First-principles data

clean cobalt (0001) surface, ordered monolayer of the amine C18H39N (R-NH2 → RNH2*, R = octadecyl) by rev-vdW-DF2 (remark: not checked against measurements; a small difference, which magnifies errors) → ΔE per added molecule (3.81 → 4.76 molecules/nm², ΔE < 0 favorable) -2.2 eV, ΔE per added molecule (4.76 → 5.44 molecules/nm², ΔE < 0 favorable) -1.7 eV
Zr dopant on the Hf site at the 180° (100) domain wall in orthorhombic Pca2_1 HfO$_{2}$, tetragonal mode in phase across the wall, in-register polar layers, 0 charge state, defect position (0.5, 0, 0.5) in nonpolar parent cell units, one defect every 51 Å² of wall, non-crossing wall motion (O within its cation tetrahedron) by r2SCAN on r2SCAN+rVV10 geometries (remark: not checked against measurements; depends on the cell's width) → activation energy for motion of an equal area of pristine domain wall 0.321 eV
bcc Mo(211) with one surface Mo vacancy per cell, 146 Å² surface cell by r2SCAN (remark: not checked against measurements) → k∥-conserving fraction of electron reflection 0.61, interband share of electron reflection 0.31
Zn(SH)⁺ + H + 2e⁻ channel in electron ionization of gaseous ZnH(SH) by PBE0-D3(BJ)//ωB97X-D3(BJ) (remark: not checked against measurements) → thermodynamic threshold (T = 0 K) 11.38 eV